First-principles data

Within HSE06 hybrid DFT, substitutional N on the O site near the a-SiO2/a-InGaZnO4 interface, model 2 (1.5 Å into the a-InGaZnO4 from interface 1) (remark: one site in one model; the glass itself may hold the carrier; includes a wider rearrangement of the stack; an unsure charge correction; this method missed its lab check) is found to have a transition level above valence band of amorphous InGaZnO4 (+5/+1) of 1.95 eV.
Within HISS, O interstitial near the amorphous Al2O3/amorphous InGaZnO4 interface (d = 0.5 Å into a-InGaZnO4 (interface 2), coordination 1 O + 1 Zn for charge +2 and 1 Al + 2 In + 1 Zn for charge -2) (remark: one site in one model; not converged with the cell's size; the same calculation in HSE06 missed its lab check) is found to have a transition level above valence band of amorphous InGaZnO4 (+2/+1) of 1.18 eV.
Within r2SCAN meta-GGA, C on O's site near the interface of amorphous HfO2 on amorphous InGaZnO4 (6.7 Å into the amorphous InGaZnO4 from interface 1) (remark: one site in one model; one charge is only metastable; includes a wider rearrangement of the stack; an unsure charge correction; the same calculation in HSE06 missed its lab check) is found to have a transition level above valence band of amorphous InGaZnO4 (+6/+4) of 2.59 eV.